DFT results

When a Hf atom (bonded to 4 O at 1.95 to 2.24 Å and 1 Hf at 3.16 Å; 1.7 Å from the defect's centre; 1.0 Å into the monoclinic HfO2 from the interface) at an O vacancy (charge -1; spin moment 1 μB; 0.8 Å into the monoclinic HfO2 from the interface) in a stack of monoclinic HfO2(001) on amorphous SiO2 is calculated with r²SCAN ΔSCF on HSE06 geometries (remark: atoms' shifts narrowly missed their lab check; one small model of the interface; the mean of any spin-split line; includes a move of the unpaired electrons, which photoemission may not show; the frozen core made Hf's shifts 21% too large in test molecules), the Hf 4f XPS peak shift on the binding-energy scale, measured from the mean position inside the defect-free monoclinic-phase HfO2 is -1.57 eV.